{"formula": "Cd7Sn3", "sg": "C2/m", "xc": "PBEsol", "mean Cd-site bond distance (CN = 12) [Å]": 3.185}
{"formula": "Ba2MgCdAu4Zn4", "sg": "C2/m, no. 12", "xc": "r²SCAN", "mean Cd-site bond distance (CN = 12) [Å]": 2.975}
{"formula": "Pt5Cd", "sg": "C2/m, no. 12", "xc": "r²SCAN", "mean Cd-site bond distance (CN = 12) [Å]": 2.828}